First-principles data

crystal & space group & case & theory & remark & result & expt. \\
\hline
(112̄0) Hg₄ZnTe₅ surface & R3m, #160 & 4.5 Å thin film & HSE & - & calculated minimum direct energy gap 2.102 eV & - \\
MoSeTe & R3m & sheet, 1 layer & r2SCAN+D3(BJ) & doubtful & CBM depth below vacuum 4.34 eV & - \\
(100) TiVGeSi₃ surface & C2, #5 & 6.2 Å thin film & GGA-PBE & - & average nearest-neighbour interatomic distance 2.503 angstrom; film thickness t from the outermost nuclear positions 4.556 angstrom; separation of the closest pair of atoms 2.405 angstrom & - \\
Y₂Re₄SiGeC₂ & Amm2, #38 & - & revPBE & - & ΔH_f -0.38 eV atom⁻¹ & - \\
Ta3B2 & P4/mbm & (100) surface, 12.4 Å film & DFT-LDA & doubtful: it includes the strain energy of another functional's geometry & E_surf 3.81 J m-2 & - \\
Hf₂ZrCN₂ & Imm2, #44 & - & GGA-PBE & - & mean density of states in a window of roughly ±0.2 eV centred on E_F 0.268 states/eV per atom & - \\
Be₂Ge₂AsP₃ & Pm, #6 & - & AM05 & doubtful: it includes the strain energy of another functional's geometry & ΔH_f -0.13 eV atom⁻¹ & - \\
Li3PS4 & Fmm2 & under -0.75% of biaxial strain in the (110) plane (on the ordered crystal's own axes) & HSE & - & calculated largest gap near E_F 3.944 eV; calculated energy of the lowest unoccupied state relative to the highest occupied state 3.944 eV & - \\
ZrTiGe₂Si₂ & C2, #5 & - & GGA-PBEsol & - & V/N 15.8 Å^3/atom & - \\
Ta2Nb13C6N9 & Cm & far pair & GGA-PBE & - & mean density of states in a window of roughly ±0.4 eV centred on E_F 0.451 states/eV per atom; pair interaction energy E_int (negative values indicate attraction) 0.014 eV & - \\
MnNbO₄ & Cmmm, #65 & Ru substituting for Nb (Ru_{Nb}), 1/6 substitution & GGA-PBEsol & doubtful & net magnetic moment of the simulation cell (spin only) 0.059 Bohr magnetons; largest local spin magnetic moment μ_spin 2.801 Bohr magnetons & - \\
(112̄0) CdMgSSe surface & P3m1, #156 & 6.3 Å thin film & HSE06@PBE & - & CBM depth below vacuum 3.44 eV & - \\
(010) InGa₂PSb₂ surface & Imm2, #44 & 8.6 Å thin film & HSE & - & valence band maximum below the vacuum level 4.79 eV & - \\
Ga₃AlN₄ & Pm, #6 & neutral vacancy on the N sublattice (V_{N}) (site 1 of 4), 32-atom simulation cell & DFT-LDA & - & calculated largest gap near E_F 2.423 eV; calculated energy of the lowest unoccupied state relative to the highest occupied state 0.000 eV & Al0.25Ga0.75N (alloy, amorphous): optical gap = 4.1 eV (film, from transmission cutoff near 300 nm, UV-visible transmission) \\
Zn₂Ge₂AsP₃ & C2, #5 & - & GGA-PBE & - & ΔH_f -0.21 eV atom⁻¹ & - \\
TiTaSi₂ & Immm, #71 & - & PET-OMat-S (machine-learned potential) & - & B_0 158 GPa & - \\